Computed values

According to ωB97M-V/SMD//B3LYP-D4, the transition state in the aqueous cleavage of the Sn-O bond of Sn(OH)3-OSn(OH)3 (a cluster model of SnO2) by water (helped by NH3) (3 further explicit waters, etchant at 1 mol/L, hydrolysis; at this point: Sn-O breaks) has a Sn-O WBO (bond to leaving group) of 0.06, an IAO net charge q(Sn) of the central atom of 1.95 e and an IAO charge on the leaving O of -0.94 e.
According to ωB97M-V/SMD//B3LYP-D4, the first transition state in the aqueous cleavage of the Sn-O bond of Sn(OH)3-OGa(OH)2(H2O) (a cluster model of an oxide of In, Ga, Zn or Sn, such as IGZO or ITO) by F⁻ (3 further explicit waters, etchant at 1 mol/L, a path on which the metal first binds the new group; at this point: Sn-F forms and H transfer) has a Sn-O WBO (bond to leaving group) of 0.39, an IAO net charge q(Sn) of the central atom of 1.95 e, an IAO charge on the leaving O of -0.85 e and a Wiberg bond index of the forming Sn–F bond of 0.06.
At the ωB97M-V/SMD//B3LYP-D4 level, the intermediate (IM) on the aqueous-phase pathway for Sn–O bond breaking by HCl in the Sn(OH)₃-OSn(OH)₃ cluster model of SnO₂ (3 further explicit waters, etchant at 1 mol/L, its parts already together, a path on which the metal first binds the new group; at this point: with the bond whole and a new group other than water on the metal) shows a Sn-O WBO (bond to leaving group) of 0.42, an IAO net charge q(Sn) of the central atom of 1.85 e, an IAO charge on the leaving O of -0.85 e and a Wiberg bond index (WBI) for the new Sn-Cl bond of 0.65.
At the ωB97M-V/SMD//B3LYP-D4 level, the transition state in the aqueous cleavage of the Sn-O bond of Sn(OH)3-OIn(OH)2(H2O) (a cluster model of an oxide of In, Ga, Zn or Sn, such as IGZO or ITO) by OH⁻ (3 further explicit waters, etchant at 1 mol/L, hydrolysis; at this point: Sn-O breaks) shows a Sn-O WBO (bond to leaving group) of 0.05, an IAO net charge q(Sn) of the central atom of 1.93 e and an IAO charge on the leaving O of -1.00 e.
According to ωB97M-V/SMD//B3LYP-D4, the third transition state in the aqueous cleavage of the Sn-O bond of Sn(OH)3-OGa(OH)2(H2O) (a cluster model of an oxide of In, Ga, Zn or Sn, such as IGZO or ITO) by H2O2 (keeping its O-O bond) (3 further explicit waters, etchant at 1 mol/L, a path on which the metal first binds the new group; at this point: 2 H transfers) has a Sn-O WBO (bond to leaving group) of 0.22, an IAO net charge q(Sn) of the central atom of 1.94 e and an IAO charge on the leaving O of -0.75 e.
According to ωB97M-V/SMD//B3LYP-D4, the second intermediate in the aqueous cleavage of the Sn-O bond of Sn(OH)3-OSn(OH)3 (a cluster model of SnO2) by F⁻ (4 further explicit waters, etchant at 1 mol/L, a path on which the metal first binds the new group; at this point: with the bond whole and a new group other than water on the metal) has a Sn-O WBO (bond to leaving group) of 0.41, an IAO net charge q(Sn) of the central atom of 1.98 e, an IAO charge on the leaving O of -0.87 e and a Wiberg bond index (WBI) for the new Sn-F bond of 0.45.
At the ωB97M-V/SMD//B3LYP-D4 level, the first intermediate in the aqueous cleavage of the Sn-O bond of Sn(OH)3-OZn(OH)(H2O)2 (a cluster model of an oxide of In, Ga, Zn or Sn, such as IGZO or ITO) by HF with H3O⁺ (3 further explicit waters, etchant at 1 mol/L, its parts already together, a path on which the metal first binds the new group; at this point: with the bond whole and a new group other than water on the metal) shows a Sn-O WBO (bond to leaving group) of 0.43, an IAO net charge q(Sn) of the central atom of 1.99 e, an IAO charge on the leaving O of -0.95 e and a Wiberg bond index (WBI) for the new Sn-F bond of 0.47.
At the ωB97M-V/SMD//B3LYP-D4 level, the third transition state in the aqueous cleavage of the Sn-O bond of Sn(OH)3-OSn(OH)3 (a cluster model of SnO2) by NH2OH (by its O) (3 further explicit waters, etchant at 1 mol/L, a path on which the metal first binds the new group; at this point: 2 H transfers) shows a Sn-O WBO (bond to leaving group) of 0.22, an IAO net charge q(Sn) of the central atom of 1.93 e and an IAO charge on the leaving O of -0.75 e.
According to ωB97M-V/SMD//B3LYP-D4, the intermediate in the aqueous cleavage of the Sn-O bond of Sn(CH3)(OH)2-OSn(OH)2CH3 (a cluster model of a tin-oxo resist) by Cl⁻ (3 further explicit waters, etchant at 1 mol/L, a path on which the metal first binds the new group; at this point: with the bond whole and a new group other than water on the metal) has a Sn-O WBO (bond to leaving group) of 0.39, an IAO net charge q(Sn) of the central atom of 1.73 e, an IAO charge on the leaving O of -0.89 e and a Wiberg bond index (WBI) for the new Sn-Cl bond of 0.55.
According to ωB97M-V/SMD//B3LYP-D4, the intermediate in the aqueous cleavage of the Sn-O bond of Sn(OH)3-OSi(OH)3 (a cluster model of a silicate of Sn) by HF (3 further explicit waters, etchant at 1 mol/L, a path on which the metal first binds the new group; at this point: with the bond whole and a new group other than water on the metal) has a Sn-O WBO (bond to leaving group) of 0.28, an IAO net charge q(Sn) of the central atom of 2.00 e, an IAO charge on the leaving O of -0.87 e and a Wiberg bond index (WBI) for the new Sn-F bond of 0.47.
According to ωB97M-V/SMD//B3LYP-D4, the intermediate (IM) on the aqueous-phase pathway for Sn–O bond breaking by HF in the Sn(OH)₃-OSn(OH)₃ cluster model of SnO₂ (2 further explicit waters, etchant at 1 mol/L, a path on which the metal first binds the new group; at this point: with the bond whole and a new group other than water on the metal) has a Sn-O WBO (bond to leaving group) of 0.44, an IAO net charge q(Sn) of the central atom of 2.02 e, an IAO charge on the leaving O of -0.85 e and a Wiberg bond index (WBI) for the new Sn-F bond of 0.47.
At the ωB97M-V/SMD//B3LYP-D4 level, the first transition state in the aqueous cleavage of the Sn-O bond of Sn(OH)2F-OSn(OH)3 (a cluster model of SnO2) by HF with H3O⁺ (3 further explicit waters, etchant at 1 mol/L, its parts already together, a path on which the metal first binds the new group; at this point: Sn-F forms and 2 H transfers) (remark: the vibrations don't confirm a saddle) shows a Sn-O WBO (bond to leaving group) of 0.38, an IAO net charge q(Sn) of the central atom of 2.03 e, an IAO charge on the leaving O of -0.84 e and a Wiberg bond index of the forming Sn–F bond of 0.03.
At the ωB97M-V/SMD//B3LYP-D4 level, the first transition state in the aqueous cleavage of the Sn-O bond of Sn(OH)3-OGa(OH)2(H2O) (a cluster model of an oxide of In, Ga, Zn or Sn, such as IGZO or ITO) by HCl (3 further explicit waters, etchant at 1 mol/L, its parts already together, a path on which the metal first binds the new group; at this point: Sn-Cl forms) shows a Sn-O WBO (bond to leaving group) of 0.71, an IAO net charge q(Sn) of the central atom of 1.92 e, an IAO charge on the leaving O of -1.01 e and a Wiberg bond index of the forming Sn–Cl bond of 0.17.
According to ωB97M-V/SMD//B3LYP-D4, the second transition state in the aqueous cleavage of the Sn-O bond of Sn(OH)3-OGa(OH)2(H2O) (a cluster model of an oxide of In, Ga, Zn or Sn, such as IGZO or ITO) by oxalic acid (3 further explicit waters, etchant at 1 mol/L, a path on which the metal first binds the new group; at this point: Sn-O forms) has a Sn-O WBO (bond to leaving group) of 0.46, an IAO net charge q(Sn) of the central atom of 2.00 e, an IAO charge on the leaving O of -0.84 e and a Wiberg bond index of the forming Sn–O bond of 0.04.
According to ωB97M-V/SMD//B3LYP-D4, the second transition state in the aqueous cleavage of the Sn-O bond of Sn(CH3)(OH)2-OSn(OH)2CH3 (a cluster model of a tin-oxo resist) by NH3 (3 further explicit waters, etchant at 1 mol/L, a path on which the metal first binds the new group; at this point: 2 H transfers) has a Sn-O WBO (bond to leaving group) of 0.41, an IAO net charge q(Sn) of the central atom of 1.83 e and an IAO charge on the leaving O of -0.92 e.
At the ωB97M-V/SMD//B3LYP-D4 level, the third transition state in the aqueous cleavage of the Sn-O bond of Sn(OH)3-OZn(OH)(H2O)2 (a cluster model of an oxide of In, Ga, Zn or Sn, such as IGZO or ITO) by H3PO4 (3 further explicit waters, etchant at 1 mol/L, a path on which the metal first binds the new group; at this point: Sn-O breaks) shows a Sn-O WBO (bond to leaving group) of 0.05, an IAO net charge q(Sn) of the central atom of 1.96 e and an IAO charge on the leaving O of -0.86 e.
According to ωB97M-V/SMD//B3LYP-D4, the transition state in the aqueous cleavage of the Sn-O bond of Sn(OH)3-OSn(OH)3 (a cluster model of SnO2) by water (4 further explicit waters, in pure water, hydrolysis; at this point: Sn-O breaks) has a Sn-O WBO (bond to leaving group) of 0.06, an IAO net charge q(Sn) of the central atom of 1.96 e and an IAO charge on the leaving O of -0.90 e.
At the ωB97M-V/SMD//B3LYP-D4 level, the first transition state in the aqueous cleavage of the Sn-O bond of Sn(OH)3-OSi(OH)3 (a cluster model of a silicate of Sn) by HF (3 further explicit waters, etchant at 1 mol/L, a path on which the metal first binds the new group; at this point: Sn-F forms and 2 H transfers) shows a Sn-O WBO (bond to leaving group) of 0.52, an IAO net charge q(Sn) of the central atom of 1.98 e, an IAO charge on the leaving O of -1.02 e and a Wiberg bond index of the forming Sn–F bond of 0.08.
At the ωB97M-V/SMD//B3LYP-D4 level, transition state 2 for aqueous-phase rupture of the Sn–O bond by F⁻ in a Sn(OH)₃-OSn(OH)₃ cluster representing SnO₂ (2 further explicit waters, etchant at 1 mol/L, a path on which the metal first binds the new group; at this point: Sn-O breaks) shows a Sn-O WBO (bond to leaving group) of 0.04, an IAO net charge q(Sn) of the central atom of 1.99 e and an IAO charge on the leaving O of -0.92 e.
At the ωB97M-V/SMD//B3LYP-D4 level, the first intermediate in the aqueous cleavage of the Sn-O bond of Sn(OH)3-OZn(OH)(H2O)2 (a cluster model of an oxide of In, Ga, Zn or Sn, such as IGZO or ITO) by HF (3 further explicit waters, etchant at 1 mol/L, a path on which the metal first binds the new group; at this point: with the bond whole and a new group other than water on the metal) shows a Sn-O WBO (bond to leaving group) of 0.43, an IAO net charge q(Sn) of the central atom of 1.96 e, an IAO charge on the leaving O of -0.99 e and a Wiberg bond index (WBI) for the new Sn-F bond of 0.42.
At the ωB97M-V/SMD//B3LYP-D4 level, the intermediate in the aqueous cleavage of the Sn-O bond of Sn(OH)3-OSn(OH)2CH3 (a cluster model of a tin-oxo resist) by F⁻ (3 further explicit waters, etchant at 1 mol/L, a path on which the metal first binds the new group; at this point: with the bond whole and a new group other than water on the metal) shows a Sn-O WBO (bond to leaving group) of 0.42, an IAO net charge q(Sn) of the central atom of 1.97 e, an IAO charge on the leaving O of -0.89 e and a Wiberg bond index (WBI) for the new Sn-F bond of 0.43.
At the ωB97M-V/SMD//B3LYP-D4 level, the third transition state in the aqueous cleavage of the Sn-O bond of Sn(OH)3-OZn(OH)(H2O)2 (a cluster model of an oxide of In, Ga, Zn or Sn, such as IGZO or ITO) by HF (3 further explicit waters, etchant at 1 mol/L, a path on which the metal first binds the new group; at this point: Sn-O breaks) shows a Sn-O WBO (bond to leaving group) of 0.04, an IAO net charge q(Sn) of the central atom of 2.00 e and an IAO charge on the leaving O of -0.85 e.
At the ωB97M-V/SMD//B3LYP-D4 level, the first transition state in the aqueous cleavage of the Sn-O bond of Sn(CH3)(OH)2-OSn(OH)2CH3 (a cluster model of a tin-oxo resist) by NH3 (3 further explicit waters, etchant at 1 mol/L, a path on which the metal first binds the new group; at this point: Sn-N forms) shows a Sn-O WBO (bond to leaving group) of 0.69, an IAO net charge q(Sn) of the central atom of 1.83 e, an IAO charge on the leaving O of -1.04 e and a Wiberg bond index of the forming Sn–N bond of 0.07.
At the ωB97M-V/SMD//B3LYP-D4 level, the third intermediate in the aqueous cleavage of the Sn-O bond of Sn(OH)3-OSi(OH)3 (a cluster model of a silicate of Sn) by HF2⁻ (3 further explicit waters, etchant at 1 mol/L, a path on which the metal first binds the new group; at this point: with the bond whole and a new group other than water on the metal) shows a Sn-O WBO (bond to leaving group) of 0.28, an IAO net charge q(Sn) of the central atom of 2.01 e and an IAO charge on the leaving O of -0.88 e.